silicon dangling bond with two Si neighbors and one O neighbor, near the interface between Si(001) and SiO2 (1.2 Å into the Si from interface 1, total charge 0, reaction: Si-H + HCl → Si-Cl + H2) was studied in r2SCAN (remark: one path at one site in one model; the reactants have a lower arrangement; not checked against measurements), where its E_IS − [E(neutral passivated site) + E(HCl, gas)] equals 0.53 eV.